Computed values

## amorphous InGaZnO4 quenched at 270 K/ps, Zn atom (bonded to 4 O; 3.32 Å from the defect) at interstitial H (charge -1; as a hydroxyl; nearest metals Zn at 2.6 Å, In at 2.7 Å, In at 2.7 Å, In at 2.7 Å and In at 2.9 Å)
r2SCAN results
remark: such values missed their lab check; a learned potential made the glass; it may ionize in a larger cell; metals trap two of the electrons, and in HSE06 such forms are almost never as stable as charge +1
QCC C_Q for Zn-67: -22.5 MHz
EFG asymmetry parameter η: 0.38